DFT results

Compound  Symmetry  System  Theory  Remark  Result
third transition state in the aqueous cleavage of the Ge-Si bond of Ge(SiH3)(OH)2-SiH3 (a cluster model of SiGe) by F⁻  -  3 further explicit waters, etchant at 1 mol/L, associative path; at this point: H transfer  ωB97M-V/SMD//B3LYP-D4  -  intrinsic atomic orbital (IAO) charge on the Ge center 1.32 e; leaving Si atom charge (IAO) -0.04 e
cubic tantalum metal  Im-3m, no. 229  Ni diffusion by exchange with a vacancy, substitutional on the Ta site, paired with V_Ta  PBEsol on r2SCAN geometries  the same calculation in r2SCAN missed its lab check on differences between solutes  intrinsic diffusion activation energy (equilibrium vacancies) 4.26 eV; Q at fixed vacancy concentration 0.98 eV